compound	space group	system	functional	remark	surface energy σ [J m-2]
tetragonal BSbO4(110) surface	I41/amd	film 8.9 angstroms in thickness	LDA	doubtful: it includes the strain energy of another functional's geometry	1.59
rock-salt lithium chloride(110) surface	Fm-3m	film 7.2 angstroms in thickness	GGA-PBE	-	0.27
trigonal AlGaInAs3(11-20) surface	P3m1	film 6.3 angstroms in thickness	LDA	doubtful: it includes the strain energy of another functional's geometry	0.80
C54 titanium disilicide(001) surface	-	film 4.3 angstroms in thickness	LDA	doubtful: it includes the strain energy of another functional's geometry	2.15